DFT results

Task: estimate the r2SCAN meta-GGA result for the (100) surface of danburite (CaSi₂B₂O₈) (O termination above 2 B, 2 O and 2 O).
Answer: specific surface energy 0.8 J m⁻²

Task: estimate the r2SCAN+rVV10 with HSE06 band edges result for a N atom occupying a S lattice site (N_S) in W₃Se₄S₂ [P6̄m2] (in the growth environment that most promotes this defect) (remark: The perfect crystal gains by a distortion that a defect or a carrier set off in another calculation, so it is probably unstable at 0 K, and these numbers are for the undistorted form).
Answer: ΔEf(q = 0) with the Fermi energy at the VBM 1.52 eV and ΔEf(q = -1) with the Fermi energy at the VBM 1.74 eV

Task: estimate the r2SCAN meta-GGA result for the (001) surface of CaSc₄Rh₅ [P4/mmm] (half a layer of Ca termination above Rh).
Answer: mean tensile surface stress (τ11 + τ22)/2 3.0 N/m

Task: estimate the r2SCAN meta-GGA result for the (100) surface of La2Pd4GaSi3 [P-4m2] (ending in LaPd2Si2 over LaPd2GaSi).
Answer: vacuum work function 3.9 eV

Q: What does r2SCAN+rVV10 with HSE06 band edges give for Nd on Y's site in Rb2YScTe4 [P2/m] (in the growth that favours it most)?
A: The ΔEf(q = 0) with the Fermi energy at the VBM is 0.17 eV.

Q: What does HSE06 hybrid DFT give for a random mixed crystal of AgAl₀.₇₃₃Sc₀.₂₆₇O₂ [R3̄m]?
A: The calculated energy gap is 2.9 eV.

Task: estimate the HSE06 hybrid DFT result for a Mg atom occupying an Al lattice site (Mg_Al) in ordered Ga₀.₈₇₅Al₀.₁₂₅Sb [F4̄3m].
Answer: (0/1-) acceptor level above the valence band 0.02 eV and (0/1-) acceptor level below the conduction band 0.91 eV

Q: What does r2SCAN meta-GGA give for the (101) surface of Ba₂IrO₄ [I4/mmm] (half a layer of O termination above Ba)?
A: The outward relaxation of surface O atoms relative to the slab center is -0.04 angstrom.